We ran r²SCAN-D4//ωB97X-D3(BJ) on the gas-phase dissociation La(OMe) → La + OCH3 (remark: not checked against measurements; an atom's spin-orbit lowering may be too small) and found that its bond dissociation energy at 0 K is 4.66 eV.
When MnP-type IrSi (Pnma) is calculated with RPBE//rev-vdW-DF2 (remark: has imaginary modes), the harmonic enthalpy of formation at 298 K is -0.666 eV/atom.
We ran r²SCAN+rVV10 on zb-GaN:Dy with Dy on 25% of cation sites (fully relaxed Ga36Dy12N48 supercell, one special quasi-random structure) and found that its volume per cation site is 25.55 Å³.
When an H atom (neighbours Zn at 1.65 Å (which has 3 O), Zn at 1.72 Å (4 O); nearest O at 2.67 and 2.70 Å) at interstitial H (charge -1; as H on metal; nearest metals Zn at 1.7 Å, Zn at 1.7 Å, In at 3.0 Å, In at 3.2 Å and Ga at 3.3 Å) in amorphous indium gallium zinc oxide with an atomic ratio of In:Ga:Zn = 3:1:2 is calculated with r²SCAN (remark: such values missed their lab check, which had only other elements; a learned potential made the glass; the structure isn't a minimum in HSE06; usually not the lowest form at this charge; includes a lasting rearrangement of the glass), the quadrupole coupling C_Q of ²H is 0.069 MHz and the field-gradient asymmetry η is 0.27.
We ran HSE06 on a tin substitutional on gallium neighboring fluorine at an interstitial site in InGaZnO4 (P2/m) (Ga and Zn ordered in rows, charge +1, spin 1/2, about Cs symmetry, nucleus: O with 1 Ga at 1.90 Å and 2 Zn at 1.99 Å, 2.22 Å from the atom with the most spin) and found that its principal ¹⁷O hyperfine value (smallest in size) is 5.85 MHz, its principal ¹⁷O hyperfine value (middle in size) is 6.04 MHz, its principal ¹⁷O hyperfine value (largest in size) is -210 MHz and its core-polarization part of the isotropic ¹⁷O hyperfine coupling is 62.1 MHz.
When W2/(NH2 + H)/Si(100)-(2×1) (one pair on each dimer, all NH2 on the same side of the row) (lowest-energy motif found, surface reactions not excluded) is calculated with r²SCAN+rVV10 (remark: may include a change of the surface itself; an atom lies within the surface; it reacts with the surface, and a lower structure may well be missing), the shortest W-W distance within the cluster is 2.31 Å, the shortest distance to a surface H atom is 1.68 Å, the net Hirshfeld spin moment on the cluster is 0.0 μB and the adhesion energy against the free cluster frozen in this shape (positive if bound) is 7.04 eV.
When the reaction C2H6* → 2 CH3* on Si-terminated MnP-type RhSi(011) (axes b < a < c) is calculated with harmonic transition-state theory on RPBE//rev-vdW-DF2, the log10 of the backward rate constant in s⁻¹ (300 °C, per site at unit coverages) is -11.9 and the log10 of the reaction probability per collision from the gas (300 °C) is -21.1.
We ran RPBE//rev-vdW-DF2 on the reaction RuCl2(CO)3(g) + 1/2 N2H4(g) → Ru(s) + 3 CO(g) + 1/2 N2(g) + 2 HCl(g) (remark: this method missed its lab check, putting depositions too far uphill) and found that its electronic reaction energy is 1.86 eV, its reaction free energy with each gas at 1 bar (200 °C) is -1.14 eV, its reaction free energy with each gas at 1 bar (300 °C) is -1.68 eV and its reaction free energy with each gas at 1 bar (400 °C) is -2.21 eV.
When the TeCl + H⁺ + 2e⁻ channel in the electron ionization of gas-phase TeHCl is calculated with r²SCAN-D4//ωB97X-D3(BJ) (remark: not checked against measurements), the thermochemical threshold energy at 0 K is 16.12 eV.
We ran transition-state theory on optB88-vdW//r²SCAN+rVV10 on the reaction O-H* + ZrCp(NMe2)3 → O-Zr(C5H5)(NMe2)2* + HNMe2 (with further changes of bonds; ZrCp(NMe2)3 = (cyclopentadienyl)tris(dimethylamido)zirconium) on a-SiO2 slab with 4.1 surface OH per nm² (cell footprint 1.45 nm², gas pressure set to 10 Pa) (remark: r2SCAN+rVV10 missed its lab check on sticking probabilities; an upper limit; no saddle was found; one patch of a glass that a learned potential made; the slab has a lower form) and found that its log10 of the reaction probability per collision (250 °C) is 0.0.
We ran r²SCAN on migration of the aluminum interstitial in HfZrO4 (Pc) (an ordered alloy, path: the lowest for long-range travel along one line, charge +3) (remark: a rival form or path lies close; not checked against measurements) and found that its lowest principal value of the saddle's elastic dipole less the ground state's orientation average (positive if it expands the crystal) is -15.0 eV, its middle principal value of the saddle's elastic dipole less the ground state's orientation average (positive if it expands the crystal) is -6.0 eV and its highest principal value of the saddle's elastic dipole less the ground state's orientation average (positive if it expands the crystal) is 8.6 eV.
We ran r²SCAN on an O atom (bonded to 3 In and 1 Ga; 2.89 Å from the defect) at an O vacancy holding one H (charge -1; as H on metal; the missing O was bonded to 3 In and 1 Ga; nearest metals In at 2.0 Å, Ga at 2.1 Å, In at 2.5 Å, In at 3.3 Å and In at 3.6 Å) in non-crystalline In-Ga oxide of metal composition In:Ga = 3:1 (remark: not checked against measurements; a learned potential made the glass; it may ionize in a larger cell; metals trap two of the electrons, and in HSE06 such forms are almost never as stable as charge +1; includes a lasting rearrangement of the glass; without the cell's charged background, about 0.2 eV higher per unit of positive charge; with the core hole its sign may differ) and found that its initial-state O 1s binding-energy shift (relative to its element's mean in the defect-free film) is 0.14 eV and its initial-state O 1s binding-energy shift (relative to the same atom without the defect) is -0.49 eV.
We ran HSE06-D3(BJ)//r²SCAN+rVV10 on MoCl5 adsorbed on a full inhibitor layer of butylsilane (bound by SiH3(nBu) + H* → SiC4H11* + H2; 2.7 per nm²) on a-Al2O3 slab with 7.2 surface OH per nm² (1.11 nm² surface unit cell) (remark: not checked against measurements; one patch of a glass that a learned potential made; the slab has a lower form) and found that its molecular adsorption energy (negative if bound) is -1.27 eV.
We ran RPBE ΔSCF on r²SCAN+rVV10 geometries on a C atom (bonded to H, 2 C and Zr; one of 5 alike) of intact adsorbed ZrCp(NMe2)3 on Ir(111), with a quarter layer of O in fcc hollows (2×2) (coverage 0.98 per nm²) (remark: its lab check passed, but had no case like this) and found that its core-level C 1s binding energy (from the Fermi level, calibrated to one measured line) is 284.46 eV.
We ran rev-vdW-DF2 on the reaction CH3C* → CH3* + C* on Mo/N-terminated β-Mo2N(001) (remark: this method missed its lab check) and found that its activation barrier from the adsorbed reactant is 0.78 eV.
We ran RPBE on diffusion of the Al vacancy along the Σ9 (221)[1-10] symmetric tilt grain boundary in CsCl-type RuAl (remark: not checked against measurements; not relaxed in its magnetic state) and found that its migration barrier in the easiest direction minus the bulk's is -0.99 eV and its migration barrier in the easiest direction minus the bulk's, plus the segregation energy is -2.13 eV.